Simulation summary

HSE predicts that yttrium magnesium tantalum oxide (YMg2TaO6) (Pc, no. 7) has a calculated bandgap energy of 5.95 eV. GGA-PBEsol predicts that SrHfZrOs3PtAl2 (Pmmn, no. 59) has a ρ_calc of 11.83 g cm⁻³, an energy relative to competing phases of 57 meV atom⁻¹ and a D(E_F) of 0.42 per eV per atom. r²SCAN gives Mn4N3 (Cmmm) a bulk modulus B_0 of 133 GPa. HSE gives gallium aluminum sulfide (GaAlS3) (P3c1, no. 158) a calculated direct band gap of 3.28 eV. r²SCAN gives intermetallic Sc2Os3Ga (P63/mmc, no. 194) a ρ_calc of 12.25 g cm⁻³, an energy relative to competing phases of 74 meV atom⁻¹, a cohesive energy of 6.26 eV atom⁻¹ and a D(E_F) of 1.03 per eV per atom. r²SCAN predicts that ordered ScSe0.8S0.2 (I4/m, no. 87) has a net magnetic moment μ of 0.00 μB per atom. r²SCAN gives Hf2WO6F2 (Cmm2) a calculated bandgap energy of 2.56 eV. GGA-PBEsol predicts that the (011) surface of ScRh5Al7 (Imm2) has a surface energy of 1.90 J m⁻².